Calculations on the aqueous conversion of [Bi(SO4)(H2O)6]⁺ (capped trigonal prismatic, singlet, ligand bound by 1 sulfuryl O) to [Bi(SO4)(H2O)6]⁺ (square antiprismatic, singlet, ligand bound by 2 sulfuryl O) (ligand, in any protonation state: sulfate) with LC-ωPBE-D3(BJ)/SMD//B3LYP-D4 with no outer waters (remark: not checked against measurements) yield a standard Gibbs energy change at 25 °C of 4.3 kJ mol⁻¹.
Calculations on the aqueous conversion of [Ba(OH)(H2O)7]⁺ (distorted dodecahedral, singlet) to [Ba(OH)(H2O)5]⁺ (octahedral, singlet) (balanced by liquid water) with LC-ωPBE-D3(BJ)/SMD//B3LYP-D4 with no outer waters (remark: not checked against measurements) yield a standard Gibbs energy change at 25 °C of -0.1 kJ mol⁻¹.
With r²SCAN-D4/SMD//B3LYP-D4 with no outer waters, we obtain for the aqueous conversion of [Sn(C2H4O2)(OH)(H2O)2]⁺ (distorted seesaw, singlet, ligand bound by 1 carboxyl O, protonated at carboxyl O) to [Sn(C2H3O2)(H2O)2]⁺ (pyramidal, with the ion at the apex, singlet, ligand bound by 2 carboxyl O) (balanced by liquid water; ligand, in any protonation state: acetate) (remark: not checked against measurements) a standard Gibbs energy change at 25 °C of -6.9 kJ mol⁻¹.
With ωB97M-V/SMD//B3LYP-D4 with no outer waters, we obtain for the aqueous conversion of [Ta(NO3)(OH)4(H2O)] (distorted octahedral, singlet, ligand bound by 1 O) to [Ta(NO3)(OH)4] (octahedral, singlet, ligand bound by 2 O) (balanced by liquid water; ligand, in any protonation state: nitrate) (remark: not checked against measurements) a standard Gibbs energy change at 25 °C of 9.3 kJ mol⁻¹.
Calculations on the aqueous conversion of [MoO2(C6H5O2)(OH)(H2O)] (distorted octahedral, singlet, ligand bound by 1 phenolic O and 1 phenolic OH, protonated at coordinated phenolic O) to [MoO2(C6H5O2)(OH)(H2O)2] (octahedral, singlet, ligand bound by 1 phenolic O, protonated at phenolic O) (balanced by liquid water; ligand, in any protonation state: catecholate) with LC-ωPBE-D3(BJ)/SMD//B3LYP-D4 with no outer waters (remark: not checked against measurements) yield a standard Gibbs energy change at 25 °C of 22.5 kJ mol⁻¹.
With ωB97M-V/SMD//B3LYP-D4 with no outer waters, we obtain for the aqueous conversion of [TaO(H3SiO4)(OH)3(H2O)]⁻ (distorted octahedral, singlet, ligand bound by 1 O, protonated at O ×3) to [TaO(H3SiO4)(OH)3]⁻ (square pyramidal, singlet, ligand bound by 1 O, protonated at O ×3) (balanced by liquid water; ligand, in any protonation state: silicate) (remark: not checked against measurements) a standard Gibbs energy change at 25 °C of 4.2 kJ mol⁻¹.
Calculations on the aqueous conversion of [Cd(C5H7O2)(H2O)5]⁺ (pentagonal bipyramidal, singlet, ligand bound by 2 carbonyl O) to [Cd(C5H7O2)(H2O)4]⁺ (octahedral, singlet, ligand bound by 2 carbonyl O) (balanced by liquid water; ligand, in any protonation state: acetylacetonate) with ωB97M-V/SMD//B3LYP-D4 with no outer waters (remark: not checked against measurements) yield a standard Gibbs energy change at 25 °C of -19.8 kJ mol⁻¹.
With ωB97M-V/SMD//B3LYP-D4 with no outer waters, we obtain for the aqueous conversion of [Ag(NH3)(H2O)3]⁺ (roughly tetrahedral, singlet) to [Ag(NH3)(H2O)]⁺ (linear, singlet) (balanced by liquid water) (remark: not checked against measurements) a standard Gibbs energy change at 25 °C of -11.6 kJ mol⁻¹.
With ωB97M-V/SMD//B3LYP-D4 with no outer waters, we obtain for the aqueous conversion of [Cd(NO3)(OH)(H2O)4] (distorted octahedral, singlet, ligand bound by 1 O) to [Cd(NO3)(OH)(H2O)3] (octahedral, singlet, ligand bound by 2 O) (balanced by liquid water; ligand, in any protonation state: nitrate) (remark: not checked against measurements) a standard Gibbs energy change at 25 °C of -16.7 kJ mol⁻¹.
With PBE0-D3(BJ)/SMD//B3LYP-D4 with no outer waters, we obtain for the aqueous conversion of [TiO(SO4)(H2O)4] (distorted octahedral, singlet, ligand bound by 1 sulfuryl O) to [Ti(SO4)(OH)2(H2O)2] (octahedral, singlet, ligand bound by 2 sulfuryl O) (balanced by liquid water; ligand, in any protonation state: sulfate) (remark: not checked against measurements) a standard Gibbs energy change at 25 °C of -5.6 kJ mol⁻¹.
Calculations on the aqueous conversion of [Ti(C5H7O2)(OH)(H2O)3]²⁺ (octahedral, singlet, ligand bound by 2 carbonyl O) to [TiO(C5H8O2)(H2O)3]²⁺ (octahedral, singlet, ligand bound by 2 carbonyl O, protonated at C) (balanced by liquid water; ligand, in any protonation state: acetylacetonate) with ωB97M-V/SMD//B3LYP-D4 with 12 explicit outer waters and a learned potential's vibrations (remark: not checked against measurements; unsure by about 10 kJ/mol) yield a standard Gibbs energy change at 25 °C of 25.0 kJ mol⁻¹.
With ωB97M-V/SMD//B3LYP-D4 with no outer waters, we obtain for the aqueous conversion of [AsO2(HO2)2]⁻ (distorted tetrahedral, singlet, ligand bound by 2 O, protonated at O ×2) to [AsO(HO2)2(OH)2]⁻ (trigonal bipyramidal, singlet, ligand bound by 2 O, protonated at O ×2) (balanced by liquid water; ligand, in any protonation state: peroxide) (remark: not checked against measurements) a standard Gibbs energy change at 25 °C of 9.0 kJ mol⁻¹.
Calculations on the aqueous conversion of [ZrBr(OH)3(H2O)2] (distorted octahedral, singlet) to [ZrBr(OH)3(H2O)3] (pentagonal bipyramidal, singlet) (balanced by liquid water) with PBE0-D3(BJ)/SMD//B3LYP-D4 with no outer waters (remark: not checked against measurements) yield a standard Gibbs energy change at 25 °C of 42.5 kJ mol⁻¹.
Calculations on the aqueous conversion of [Ti(C3H4O3)(OH)2(H2O)2] (distorted octahedral, singlet, ligand bound by 1 alcohol O and 1 carboxyl O) to [Ti(C3H5O3)(OH)3] (trigonal bipyramidal, singlet, ligand bound by 1 alcohol OH and 1 carboxyl O, protonated at coordinated alcohol O) (balanced by liquid water; ligand, in any protonation state: L-lactate) with LC-ωPBE-D3(BJ)/SMD//B3LYP-D4 with no outer waters (remark: not checked against measurements) yield a standard Gibbs energy change at 25 °C of 4.2 kJ mol⁻¹.
Calculations on the aqueous conversion of [Fe(C6H5O3)(H2O)4]²⁺ (octahedral, sextet, ligand bound by 1 carbonyl O and 1 phenolic O) to [Fe(C6H6O3)(OH)(H2O)4]²⁺ (octahedral, sextet, ligand bound by 1 phenolic O, protonated at carbonyl O) (balanced by liquid water; ligand, in any protonation state: maltolate) with ωB97M-V/SMD//B3LYP-D4 with no outer waters (remark: not checked against measurements) yield a standard Gibbs energy change at 25 °C of 27.8 kJ mol⁻¹.
Calculations on the aqueous conversion of [Cu(C2H6O7P2)(H2O)3] (square pyramidal, doublet, ligand bound by 2 phosphoryl O, protonated at alcohol O and phosphoryl O ×2) to [Cu(C2H6O7P2)(H2O)4] (octahedral, doublet, ligand bound by 2 phosphoryl O, protonated at alcohol O and phosphoryl O ×2) (balanced by liquid water; ligand, in any protonation state: 1-hydroxyethane-1,1-diphosphonate) with ωB97M-V/SMD//B3LYP-D4 with no outer waters (remark: not checked against measurements) yield a standard Gibbs energy change at 25 °C of 6.0 kJ mol⁻¹.
With r²SCAN-D4/SMD//B3LYP-D4 with no outer waters, we obtain for the aqueous conversion of [MoO(OH)5]²⁻ (distorted octahedral, doublet) to [MoO2(OH)3]²⁻ (trigonal bipyramidal, doublet) (balanced by liquid water) (remark: not checked against measurements) a standard Gibbs energy change at 25 °C of -11.8 kJ mol⁻¹.
Calculations on the aqueous conversion of [Ru(SO4)(OH)(H2O)4] (octahedral, doublet, ligand bound by 1 sulfuryl O) to [Ru(SO4)(OH)(H2O)3] (octahedral, doublet, ligand bound by 2 sulfuryl O) (balanced by liquid water; ligand, in any protonation state: sulfate) with PBE0-D3(BJ)/SMD//B3LYP-D4 with no outer waters (remark: not checked against measurements) yield a standard Gibbs energy change at 25 °C of 13.8 kJ mol⁻¹.
Calculations on the aqueous conversion of [CoCl5(H2O)]²⁻ (octahedral, singlet) to [CoCl5]²⁻ (trigonal bipyramidal, quintet) (balanced by liquid water) with ωB97M-V/SMD//B3LYP-D4 with 12 explicit outer waters and a learned potential's vibrations (remark: not checked against measurements; unsure by about 10 kJ/mol; a species may have a lower form; a closed shell was kept, though an open one is lower) yield a standard Gibbs energy change at 25 °C of 17.0 kJ mol⁻¹.
Calculations on the aqueous conversion of [Cu(HS)(H2O)] (linear, singlet) to [Cu(HS)(H2O)2] (T-shaped, singlet) (balanced by liquid water; ligand, in any protonation state: sulfide) with PBE0-D3(BJ)/SMD//B3LYP-D4 with no outer waters (remark: not checked against measurements) yield a standard Gibbs energy change at 25 °C of 7.6 kJ mol⁻¹.
Calculations on the aqueous conversion of [Co(C3H2O4)(H2O)4] (octahedral, quartet, ligand bound by 2 carboxyl O) to [Co(C3H2O4)(H2O)5] (octahedral, quartet, ligand bound by 1 carboxyl O) (balanced by liquid water; ligand, in any protonation state: malonate) with LC-ωPBE-D3(BJ)/SMD//B3LYP-D4 with no outer waters (remark: not checked against measurements) yield a standard Gibbs energy change at 25 °C of 25.8 kJ mol⁻¹.
With PBE0-D3(BJ)/SMD//B3LYP-D4 with no outer waters, we obtain for the aqueous conversion of [In(C8H5O4)(OH)(H2O)4]⁺ (octahedral, singlet, ligand bound by 1 carboxyl O, protonated at carboxyl O) to [In(C8H5O4)(OH)(H2O)3]⁺ (octahedral, singlet, ligand bound by 2 carboxyl O, protonated at carboxyl O) (balanced by liquid water; ligand, in any protonation state: phthalate) (remark: not checked against measurements) a standard Gibbs energy change at 25 °C of -1.1 kJ mol⁻¹.
With r²SCAN-D4/SMD//B3LYP-D4 with no outer waters, we obtain for the aqueous conversion of [Ti(SO4)2(H2O)4] (pentagonal bipyramidal, singlet, ligand bound by 3 sulfuryl O) to [Ti(SO4)2(H2O)4] (octahedral, singlet, ligand bound by 2 sulfuryl O) (ligand, in any protonation state: sulfate) (remark: not checked against measurements) a standard Gibbs energy change at 25 °C of -1.9 kJ mol⁻¹.
Calculations on the aqueous conversion of [In(C2H4NO2)(H2O)4]²⁺ (octahedral, singlet, ligand bound by 1 amine N and 1 carboxyl O) to [In(C2H5NO2)(OH)(H2O)4]²⁺ (octahedral, singlet, ligand bound by 1 carboxyl O, protonated at amine N) (balanced by liquid water; ligand, in any protonation state: glycinate) with PBE0-D3(BJ)/SMD//B3LYP-D4 with no outer waters (remark: not checked against measurements) yield a standard Gibbs energy change at 25 °C of 15.7 kJ mol⁻¹.